Formula & Symmetry & Case & Functional & Remark & Nb-rich equilibrium activation enthalpy of diffusion via V_Al, with its most stable site as the zero of energy [eV] & Equilibrium activation energy Q for diffusion via Al vacancies in the Al-rich limit, measured from its lowest-energy site [eV] \\
\hline
tetragonal niobium trialuminide (NbAl$_3$) & I4/mmm, tetragonal & Pd solute, Δμ$_i$ ≤ 0 and vacancy E$_f$ ≥ 0 as the only bounds on the rich limits, no limits from other compounds & PBEsol on r2SCAN geometries & the same calculation in r2SCAN missed its lab check & 3.92 & 5.42 \\